Relaxed structures from a DFT study of the aqueous equilibrium [Bi(HSO4)(H2O)7]²⁺ ⇌ [Bi(SO4)(H2O)6]⁺ + H2O + H⁺; ligand, in any protonation state: sulfate

They can include metastable forms and fragments. Learned potentials proposed many of the starting structures.

A dissolved species (1 Bi, 15 H, 11 O and 1 S atoms, charge +2, singlet), relaxed in B3LYP-D4 in a continuum of water:
28
pbc="F F F"
Bi -0.276 -0.301 0.32
O 2.012 0.399 -0.494
S 2.43 1.27 -1.618
O 1.969 2.738 -1.209
O 1.707 0.923 -2.841
O 3.861 1.368 -1.76
O -0.296 -1.68 2.407
O 0.707 1.158 2.123
O -0.602 -0.33 -2.151
O -2.086 -1.945 -0.14
O -2.29 0.5 1.575
O -0.56 2.179 -0.475
O 1.12 -2.317 -0.083
H 1.002 2.713 -0.957
H -0.337 -2.634 2.223
H -1.078 -1.486 2.952
H 1.592 1.461 1.858
H 0.838 0.673 2.955
H -0.645 -1.238 -2.496
H 0.192 0.082 -2.574
H -2.214 -2.56 0.603
H -1.931 -2.505 -0.92
H -3.121 0.275 1.124
H -2.309 1.466 1.688
H -0.889 2.735 0.252
H -1.216 2.263 -1.188
H 1.801 -2.128 -0.752
H 0.617 -3.077 -0.423

A dissolved species (1 Bi, 13 H, 10 O and 1 S atoms, charge +2, singlet), relaxed in B3LYP-D4 in a continuum of water:
25
pbc="F F F"
Bi 0.215 0.2 -0.213
O -2.264 -0.648 -0.549
S -1.982 -2.092 -0.425
O -0.513 -2.258 -0.544
O -2.36 -2.5 1.06
O -2.767 -2.959 -1.257
O -0.462 1.136 -2.365
O 2.139 -0.377 1.277
O 1.799 2.038 -0.407
O -0.775 -0.597 2.122
O 1.811 -0.686 -1.867
O -1.153 2.148 0.549
H -2.039 1.867 0.836
H 0.277 1.486 -2.893
H 2.012 -1.226 1.735
H -1.259 0.137 2.539
H 1.837 -1.659 -1.851
H 2.219 2.279 0.438
H -0.095 -0.859 2.765
H 1.394 2.857 -0.744
H -1.859 -1.9 1.681
H -1.1 1.866 -2.28
H 2.971 -0.473 0.782
H -0.771 2.618 1.31
H 2.724 -0.397 -1.699

A dissolved species (1 Bi, 15 H, 11 O and 1 S atoms, charge +2, singlet), relaxed in B3LYP-D4 in a continuum of water:
28
pbc="F F F"
Bi -0.276 -0.291 0.342
O 2.016 0.355 -0.488
S 2.446 1.213 -1.617
O 2.033 2.694 -1.201
O 1.699 0.888 -2.831
O 3.877 1.269 -1.775
O -0.27 -1.689 2.413
O 0.769 1.142 2.123
O -0.654 -0.282 -2.125
O -2.12 -1.942 -0.033
O -2.244 0.559 1.624
O -0.507 2.195 -0.44
O 1.027 -2.366 -0.134
H 1.07 2.697 -0.939
H -0.349 -2.641 2.228
H -1.018 -1.474 2.996
H 1.685 1.361 1.877
H 0.834 0.682 2.977
H -0.731 -1.185 -2.476
H 0.146 0.109 -2.557
H -1.875 -2.832 0.272
H -2.37 -2.048 -0.967
H -3.088 0.254 1.248
H -2.302 1.529 1.645
H -0.805 2.766 0.29
H -1.169 2.3 -1.145
H 1.708 -2.189 -0.806
H 0.471 -3.074 -0.502

A dissolved species (1 Bi, 15 H, 11 O and 1 S atoms, charge +2, singlet), relaxed in B3LYP-D4 in a continuum of water:
28
pbc="F F F"
Bi -0.359 0.27 -0.292
O 0.941 0.426 1.819
S 1.705 -0.567 2.617
O 2.351 0.015 3.765
O 2.9 -1.031 1.677
O 0.888 -1.746 2.892
O -1.139 -1.248 -2.12
O -1.339 1.72 -2.083
O 1.601 1.241 -1.53
O 1.532 -1.54 -0.581
O -1.077 -1.782 0.995
O -0.419 2.629 0.586
O -2.641 0.619 0.574
H -1.886 2.433 -1.713
H -0.968 -2.183 -1.915
H -3.167 -0.199 0.578
H 1.46 2.181 -1.735
H 0.061 3.245 0.006
H -0.445 -1.933 1.74
H 2.031 -1.413 -1.407
H -2.096 -1.188 -2.283
H 2.415 1.211 -0.999
H 1.164 -2.439 -0.629
H -1.92 1.243 -2.7
H -3.157 1.27 0.069
H 0.054 2.658 1.436
H -1.023 -2.577 0.44
H 2.532 -1.315 0.792

A dissolved species with 12 outer waters (1 Bi, 39 H, 23 O and 1 S atoms, charge +2, singlet), relaxed in B3LYP-D4 in a continuum of water:
64
pbc="F F F"
Bi 0.116 0.014 0.148
O 2.254 -0.236 1.578
S 3.024 -1.314 2.214
O 4.307 -0.855 2.712
O 3.372 -2.347 1.077
O 2.206 -2.021 3.209
O -0.971 -1.096 -1.984
O -0.74 1.928 -1.078
O 2.001 1.363 -0.748
O 1.313 -2.324 -0.397
O -0.424 -1.32 2.289
O 0.101 1.705 1.811
O -2.362 -0.142 0.577
H -1.73 1.892 -1.146
H -1.556 -1.767 -1.559
H -2.554 -1.092 0.379
H 1.795 2.286 -0.453
H 0.356 2.588 1.443
H 0.391 -1.559 2.777
H 1.442 -2.336 -1.382
H -1.555 -0.546 -2.559
H 2.858 1.157 -0.309
H 0.697 -3.072 -0.167
H -0.412 1.934 -2.012
H -2.851 0.389 -0.107
H -0.754 1.736 2.306
H -0.923 -0.719 2.874
H 2.574 -2.419 0.425
O 3.829 3.687 1.71
H 3.819 3.561 2.671
H 4.146 2.828 1.342
O -2.441 -2.714 -0.304
H -1.76 -3.331 0.06
H -3.222 -3.252 -0.502
O 1.389 3.695 0.563
H 2.258 3.815 1.031
H 1.132 4.565 0.223
O -2.406 0.513 -3.688
H -2.733 0.145 -4.522
H -1.615 1.055 -3.911
O 4.558 1.275 0.542
H 5.397 1.294 0.056
H 4.679 0.607 1.243
O -2.129 0.921 3.064
H -2.506 0.568 2.226
H -2.867 1.284 3.575
O 1.342 -2.007 -3.068
H 1.247 -2.789 -3.632
H 0.422 -1.701 -2.879
O 0.006 1.854 -3.711
H 0.213 2.693 -4.153
H 0.753 1.267 -3.912
O -3.38 1.454 -1.31
H -4.128 2.097 -1.26
H -3.297 1.148 -2.239
O -5.448 3.238 -1.15
H -5.208 4.063 -0.698
H -6.203 2.896 -0.645
O -0.328 -4.255 0.477
H -0.273 -5.116 0.034
H 0.069 -4.387 1.381
O 0.934 -4.513 2.847
H 1.414 -3.67 2.996
H 0.363 -4.614 3.624
